Computed values

Crystal & Space group & System & Functional & Remark & Result \\
\hline
(001)-oriented anatase TiO$_{2}$ after surface hydroxylation (4.7 × 10¹⁴ terminal OH groups/cm²) & - & surface Ti atom (bonded to 5 O, and to O of the adsorbate; 1.3 Å below the adsorbate-free surface's top heavy atom) beside the adsorbed product of the step O-TiI3* + H2O → O-TiI2(OH)* + HI (earlier: TiI4 binds at O-H and loses I as HI), θ = 0.78 nm⁻² & r2SCAN on r2SCAN+rVV10 geometries & the real surface's full reconstruction is left out; the product may have lower forms & Ti Bader charge (ground state) 2.30 e \\
dissociation step Ru(CO)$_{4}$(ad) → Ru(CO)$_{3}$(ad) + CO(ad) on Ru(0001) precovered with 7.9 × 10¹⁴ CO/cm² & - & simulation cell of 1.02 nm² in the surface plane & optB88-vdW//rev-vdW-DF2 & the same calculation in rev-vdW-DF2 missed its lab check on clean surfaces' barriers; a ligand is bound by another atom than usual; only an estimate, as no saddle converged & reaction barrier measured from the adsorbed reactant 0.27 eV \\
monoclinic HfO$_{2}$ & - & Lu-S pair ($\mathrm{Lu_{Hf}}$–$\mathrm{S_{O}}$), charge 0, spin 1/2, on the O site with 3 Hf at a mean 2.08 Å, about C1 symmetry, nucleus: Hf with 6 O at 2.05 to 2.23 Å and 1 S at 2.44 Å, 2.44 Å from the atom with the most spin & HSE06 hybrid DFT & this charge is never the stable one; the isotropic part lacks core polarization & ¹⁷⁷Hf isotropic hyperfine parameter a$_{iso}$ 6.95 MHz; axial part (A∥ − A$_{iso}$)/2 of the ¹⁷⁷Hf hyperfine tensor 2.83 MHz \\
amorphous mixed oxide of indium, gallium and zinc in the atomic proportions 4:1:1 & - & O atom (neighbours Zn at 2.05 Å (which has 4 O), In at 2.15 Å (5 O), In at 2.16 Å (6 O), In at 2.41 Å (6 O); 2.56 Å from the defect) at an O vacancy (charge +2; the missing O was bonded to 3 In and 2 Zn; nearest metals In at 2.3 Å, Zn at 2.5 Å, In at 2.5 Å, Zn at 2.5 Å and In at 2.6 Å) & LAK on r2SCAN geometries & such values missed their lab check; a learned potential made the glass; includes a lasting rearrangement of the glass; the sign means little, as η is near 1 & oxygen-17 quadrupolar coupling C_Q 2.15 MHz; electric-field-gradient (EFG) asymmetry η 0.98 \\
4H-SiC & P63mc & P on C's site next to Sc on Si's site, 4H polytype, charge +1, spin 1/2, on the quasi-cubic site of C and the quasi-cubic site of Si, about Cs symmetry, nucleus: C with 4 Si at 1.87 to 1.90 Å, 2.77 Å from the atom with the most spin, mean of 2 alike & r2SCAN on HSE06 geometries & in a test radical the isotropic part was over 25% off the all-electron value & carbon-13 contact hyperfine coupling 20.8 MHz; ¹³C anisotropic hyperfine parameter b (A∥ = a + 2b) 7.74 MHz \\
transition state in the aqueous cleavage of Ti-O in the Ti(OH)$_{3}$-OTi(OH)$_{3}$ model cluster of TiO$_{2}$ by the OH⁻ ion & - & no further explicit waters, etchant at 1 mol/L, hydrolysis; at this point: Ti-O breaks & ωB97M-V/SMD//B3LYP-D4 & - & Wiberg bond index (WBI) for the Ti-O bond to the departing group 0.08; q$_{IAO}$(central Ti) 1.50 e; IAO-derived partial atomic charge on the O being displaced -0.85 e \\
intermediate of the gas-phase ligand exchange TaCp(CO)4 + AlCl3 → TaCl(CO)4 + AlCpCl2 & - & singlet spin state, old bonds retained alongside the new & ωB97M-V//ωB97X-D3(BJ) & not checked against measurements & enthalpy minus the summed enthalpies of the isolated reactants, all at 298 K 16.2 kJ/mol \\
the reaction Ti(N(CH3)2)3(Cp)* → Ti(N(CH3)2)3* + (Cp)* on Si-terminated C54-TiSi2(111) precovered with 13.2 H per nm² & - & 1.82 nm² cell & rev-vdW-DF2 & the surface itself rearranges; counts from the reactant's rearranged layer; the top may be too high, as its layer is in a higher form than the reactant's; the search may have missed a lower arrangement of the layer; may include a further rebuilding of the surface & length of the breaking Ti-C bond in the transition state 2.88 angstrom; TS imaginary mode frequency with a frozen slab (absolute value) 73 cm^-1; net atomic Bader charges summed over the adsorbate in the transition state 0.20 e; change in forward activation energy on including zero-point energy -0.04 eV \\
beta-Si3N4 & P63/m & Al on Si's site next to Si on N's site, charge +1, spin 1/2, on the N site with 3 Si at a mean 1.73 Å, about C1 symmetry, nucleus: N with 2 Si at 1.68 to 1.71 Å and 1 Al at 1.79 Å, 2.67 Å from the atom with the most spin & r2SCAN on HSE06 geometries & this charge is never the stable one & Voronoi spin population of the atom 0.101 electrons \\
RuTi & #221 & Au diffusing by the vacancy mechanism, Ti sublattice, paired with V_Ti, rich limits at the elemental references or the onset of spontaneous vacancy formation, other compounds not considered & r2SCAN meta-GGA & this method missed its lab check; may not be converged with the cell's size; an upper bound; diffusion in real samples may be far faster & diffusion activation energy at the equilibrium vacancy concentration under Ru-rich conditions 4.97 eV; diffusion activation energy at the equilibrium vacancy concentration under Ti-rich conditions 6.67 eV \\
the aqueous cleavage of the Al-N bond of AlCl2(H2O)-NHAl(OH)2(H2O) (a cluster model of AlN) by F⁻ & - & 3 further explicit waters, etchant at 1 mol/L, a path on which the metal first binds the new group & ωB97M-V/C-PCM//B3LYP-D4 & this method missed its lab check; the metal has fewer neighbors than in many solids, so may react far more easily than its film; the metal may hold too few waters; ωB97M-V's barriers on metals are below measured ones; forms with a further bridge, which can be much lower, were left out & free energy of activation ΔG$_{act}$ (25 °C, max. rise from reactants or any prior minimum) 52.3 kJ/mol; lg(k/s⁻¹) per bond from Eyring theory at 25 °C and c(etchant) = 1 mol/L 3.6 \\
reaction of WBr₄F with HF to form WBr₃F₂ and HBr in the gas phase & - & - & r2SCAN-D4//ωB97X-D3(BJ) & the same calculation in ωB97M-V missed its lab check on activation energies; strong spin-orbit coupling is left out & activation enthalpy at 298 K relative to the separated reactants on the doublet surface -7.7 kJ/mol \\
C_O near the a-SiO$_{2}$/a-InGaZnO$_{4}$ interface & - & depth in a-InGaZnO$_{4}$ = 6.7 Å, relative to interface 2 & TASK & one site in one model; shallow levels aren't counted; includes a wider rearrangement of the stack; its depth differs with its charge & equilibrium charge state for E$_{F}$ = E$_{VBM}$ of a-InGaZnO$_{4}$ 6 e; equilibrium charge state at E$_{F}$ = E$_{C}$ in a-InGaZnO$_{4}$ 4 e \\
amorphous In-Zn-O with In:Zn = 1:1 & - & In atom (bonded to 6 O; 3.35 Å from the defect) at interstitial H (charge -1; as a hydroxyl; nearest metals Zn at 2.4 Å, Zn at 2.5 Å, Zn at 2.6 Å, Zn at 2.8 Å and In at 3.3 Å) & HSE06 on r2SCAN geometries & such values missed their lab check, which had only other elements; a learned potential made the glass; it may ionize in a larger cell; metals trap two of the electrons, and in HSE06 such forms are almost never as stable as charge +1 & ¹¹⁵In NMR quadrupolar coupling parameter C_Q -187 MHz \\
aniline adsorbed on fluorinated α-Al2O3(1-102), with 8.2 terminal F and 8.2 bridging F per nm² & - & undissociated, 0.82 molecules/nm² & r2SCAN+rVV10 & not checked against measurements; the surface is metastable, as it has a lower form; a bond of the surface opens & adsorption energy, negative when adsorption is favourable -2.47 eV \\
Q³ α-cristobalite SiO$_{2}$(101) surface (4.9 SiOH nm⁻²) & - & band of the bend of OH bonded to Si (the higher in wavenumber of 2 such; one mode per cell) at the reacting site after the step O-H* + Hf(MeCp)2Me(OMe) → O-Hf(MeCp)Me(OMe)* + MeCpH, lateral cell size 1.6 nm² & r2SCAN+rVV10 & such values missed their lab check in r2SCAN+rVV10; the product may have lower forms & band position (harmonic approximation) 1076 cm^-1; harmonic wavenumber ν̃ of the deuterated analogue (D instead of H) 797 cm^-1 \\